Calculated properties

amorphous SiO$_2$ with a methylated surface, used as a model of SiOCH, having 2.8 Si-CH$_3$ and 1.4 OH per square nanometer, full inhibitor layer of trimethoxy(phenyl)silane (bound by SiPh(OMe)3 + H* → SiC8H11O2* + CH4O), 1.45 nm² periodic slab, molecular surface concentration 0.7 nm⁻²; r²SCAN+rVV10 (remark: another form might fill its gaps; one patch of a glass that a learned potential made; the slab may have a lower form; this layer may not form); vacuum-aligned highest occupied level of the slab: -6.40 eV; energy of the slab's lowest empty electronic level with the vacuum level at zero: -1.31 eV
Si(111), with one H on each top Si atom, after adsorbing 1.7 HF per nm², 1.15 nm² cell; HSE06//r²SCAN+rVV10 (remark: a rebuilt layer, which a real surface needn't reach; r2SCAN+rVV10 missed its lab check on level shifts); highest occupied energy level of the slab with respect to vacuum: -5.47 eV; lowest empty electronic level of the slab, measured from vacuum: -3.67 eV